Computed values

Formula & Symmetry & System & Theory & Result \\
\hline
U3Pd3Sb4 & I-43d & Bi substituting for Sb, 1 in 16 & PBEsol & net spin moment of the cell 24 μB; largest spin moment on one atom 1.934 μB \\
Mo1 Se3 Ta1 Te1 & - & substitutional Cr on the Mo site (next to 3 Se and 3 Te) in a sheet, 1/6 substitution & HSE06 & calculated widest gap near the Fermi level 0.465 eV; calculated gap between filled and empty levels 0.465 eV; net spin moment of the cell 0.000 μB; largest spin moment on one atom 2.897 μB \\
S1 Se8 Sr10 Te1 & Cmmm, No. 65 & - & PBEsol & energy of mixing from Sr5SSe4 and Sr5TeSe4 in the I4/mmm structure 4.494 meV/atom \\
calcium monoaluminate & P21/m, No. 11 & substitutional Nb on the Al site (site 2 of 2), 1/8 substitution & PBEsol & net spin moment of the cell 2 μB \\